First-principles data

With r²SCAN, we obtain for CsCl-type AuZn ((001) plane strained biaxially by -3.6%) (remark: doubtful) an energy relative to the unstrained cell of 6.489 meV/atom.
Calculations on WMoS2Se2 in P-6m2 ((0001) plane strained biaxially by -1%) with PBEsol+D3(BJ)-ATM yield an energy relative to the unstrained cell of 3.180 meV/atom and a mean in-plane stress, positive in tension of -2.926 GPa.
With PET-OMat-S (machine-learned potential), we obtain for CsCl-type LiHg in Pm-3m (+0.75% uniaxial strain along [110]) an energy relative to the unstrained cell of 0.193 meV/atom and a uniaxial stress, positive in tension of 0.441 GPa.
With PBEsol, we obtain for Sc2In2Al3N7 in Cm ((001)-plane biaxial strain: -2.25%, cell clamped out of plane) an energy relative to the unstrained cell of 18.84 meV/atom and a mean in-plane stress, positive in tension of -13.24 GPa.
With LDA, we obtain for HgZnS2 in P3m1 ((0001)-plane biaxial strain: -3%, cell clamped out of plane) an energy relative to the unstrained cell of 20.39 meV/atom and a mean in-plane stress, positive in tension of -5.198 GPa.
Calculations on HgZnSe2 in P3m1 ((10-10)-plane biaxial strain: +1.6%, cell clamped out of plane) with MACE-MPA-0 (machine-learned potential) yield an energy relative to the unstrained cell of 4.573 meV/atom and a mean in-plane stress, positive in tension of 1.627 GPa.
Calculations on In2PAs in P3m1 (-1.5% uniaxial strain along [0001]) with LDA yield an energy relative to the unstrained cell of 1.936 meV/atom and a uniaxial stress, positive in tension of -1.613 GPa.
Calculations on Si in Ia-3 (+1.5% biaxial strain in the (001) plane) with SCC-DFTB (tight binding) yield an energy relative to the unstrained cell of 5.597 meV/atom and a mean in-plane stress, positive in tension of 3.154 GPa.
Calculations on titanium aluminum carbide 312 (Ti3AlC2) in P63/mmc ((0001) plane strained biaxially by -3%) with PBEsol yield an energy relative to the unstrained cell of 31.30 meV/atom and a mean in-plane stress, positive in tension of -13.98 GPa.
Calculations on Na5Cl4Br in R-3m ((0001) plane strained biaxially by -0.75%) with PET-OMat-S (machine-learned potential) yield an energy relative to the unstrained cell of 0.343 meV/atom and a mean in-plane stress, positive in tension of -0.309 GPa.
With PET-OMat-S (machine-learned potential), we obtain for Cd2ZnS3 in I-4m2 ((001) plane strained biaxially by -1.5%) an energy relative to the unstrained cell of 2.125 meV/atom and a mean in-plane stress, positive in tension of -0.943 GPa.
With PBE, we obtain for LuGa2AlO6 in Cm (-1.5% biaxial strain in the (001) plane) an energy relative to the unstrained cell of 5.047 meV/atom and a mean in-plane stress, positive in tension of -4.457 GPa.
Calculations on CdZnS2 in P3m1 (+1% uniaxial strain along [0001]) with AM05 yield an energy relative to the unstrained cell of 0.696 meV/atom and a uniaxial stress, positive in tension of 0.962 GPa.
Calculations on Ge5Si in Imm2 (-3% uniaxial strain along [100], other dimensions held) with PBEsol yield an energy relative to the unstrained cell of 10.03 meV/atom and a uniaxial stress, positive in tension of -4.882 GPa.
Calculations on ZrTi3O8 in P-4m2 ((001) plane strained biaxially by -2.4%) with GFN1-xTB (tight binding) yield an energy relative to the unstrained cell of 6.800 meV/atom and a mean in-plane stress, positive in tension of -4.178 GPa.
With PBEsol+D3(BJ), we obtain for CdHg2S3 in Cm ((100) plane strained biaxially by -3%) an energy relative to the unstrained cell of 12.25 meV/atom and a mean in-plane stress, positive in tension of -2.614 GPa.
With MACE-MPA-0 (machine-learned potential), we obtain for CoNiSn2 in Pmm2 (+1.2% [100] uniaxial strain) (remark: doubtful: it relaxed to a cell whose proportions differ from the given one's by over 8%) an energy relative to the unstrained cell of 0.162 meV/atom and a uniaxial stress, positive in tension of 0.263 GPa.
With rev-vdW-DF2, we obtain for hexagonal molybdenum ditelluride ((0001) plane strained biaxially by +4.5%) an energy relative to the unstrained cell of 43.60 meV/atom and a mean in-plane stress, positive in tension of 5.814 GPa.
With LDA, we obtain for 2H-WSe2 in P63/mmc (-2% biaxial strain in the (0001) plane) an energy relative to the unstrained cell of 12.67 meV/atom and a mean in-plane stress, positive in tension of -5.312 GPa.
Calculations on Ta2O5 in Pmm2 (+1.6% uniaxial strain along [010]) with PET-OMat-S+D3(BJ) (machine-learned potential) yield an energy relative to the unstrained cell of 1.972 meV/atom and a uniaxial stress, positive in tension of 3.035 GPa.
With non-SCC DFTB (tight binding), we obtain for quartz (silica) in P3221 ((0001) plane strained biaxially by +2.4%) an energy relative to the unstrained cell of 3.206 meV/atom and a mean in-plane stress, positive in tension of 1.658 GPa.
With GFN1-xTB (tight binding), we obtain for platinum disulfide (PtS2) in P-3m1 ((0001) plane strained biaxially by -1%) an energy relative to the unstrained cell of 0.431 meV/atom and a mean in-plane stress, positive in tension of -0.057 GPa.
Calculations on TiPdGe in P-62m (-2% [11-20] uniaxial strain) with CHGNet 0.3.0 (machine-learned potential) yield an energy relative to the unstrained cell of 1.116 meV/atom and a uniaxial stress, positive in tension of -1.224 GPa.
With EDIP (force field), we obtain for 3C-silicon carbide in F-43m ((111) plane strained biaxially by -1.5%) an energy relative to the unstrained cell of 7.595 meV/atom and a mean in-plane stress, positive in tension of -7.967 GPa.